{"compound": "tetragonal tungsten(IV) oxide", "space_group": "P4_2/mnm", "method": "r2SCAN+U", "r.m.s. amplitude of thermal vibration of W along the c-axis at T = 298 K [angstrom]": 0.046, "rms thermal displacement of W atoms normal to the c axis at 298 K [angstrom]": 0.054, "r.m.s. amplitude of thermal vibration of O along the c-axis at T = 298 K [angstrom]": 0.063, "rms thermal displacement of O atoms normal to the c axis at 298 K [angstrom]": 0.073}